Simulation summary

We ran r²SCAN on the point defect Au(Zn) in ZrZnInAl intermetallic [Pmmm] (1 in 8) and found that its average DOS within approximately ±0.4 eV of the Fermi level is 0.265 states/eV per atom. When the point defect Cl(As) (8-fold site) in WAs2 (tungsten arsenide) [C2/m] (1 in 24) is calculated with GGA-PBEsol, the average DOS within approximately ±0.4 eV of the Fermi level is 0.405 states/eV per atom. We ran WC on the point defect As(O) (site 2 of 3) in O5PW [C2/c] (1 in 20) and found that its average DOS within approximately ±0.4 eV of the Fermi level is 0.365 states/eV per atom. When V2Pt9Zn [P4/mmm] is calculated with GGA-PBEsol, the average DOS within approximately ±0.4 eV of the Fermi level is 0.862 states/eV per atom, the DOS spin polarization near EF is 40.04 % and the largest atomic spin magnetic moment is 0.850 μB. When a free-standing 2D crystal of MoVS4 (molybdenum vanadium sulfide) is calculated with N12, the average DOS within approximately ±0.4 eV of the Fermi level is 0.550 states/eV per atom. When a neutral Ni vacancy in MoNi3 [P63/mmc] (24-atom cell) is calculated with r²SCAN, the average DOS within approximately ±0.4 eV of the Fermi level is 1.004 states/eV per atom. We ran r²SCAN on the point defect Na(W) in WPt2 intermetallic [Immm] (1 in 9) and found that its average DOS within approximately ±0.4 eV of the Fermi level is 0.506 states/eV per atom. We ran GGA-PBEsol on the point defect Zn(Ag)^{0} (next to 12 Ag, 1 Ca and 1 Zn) in CaAg11Zn intermetallic [P-1] (26-atom cell) and found that its average DOS within approximately ±0.4 eV of the Fermi level is 0.322 states/eV per atom.